- K4EuP2S8 (Ibam, no. 72): r²SCAN+rVV10 nearest neighbours (P–S) 2.03 Å, nearest neighbours (Eu–S) 3.07 Å, nearest neighbours (K–S) 3.09 Å
- Sr4PbCeO8 (P2/m, no. 10): DFT-r2SCAN nearest neighbours (Pb–O) 2.12 Å, nearest neighbours (Ce–O) 2.19 Å, nearest neighbours (Sr–O) 2.51 Å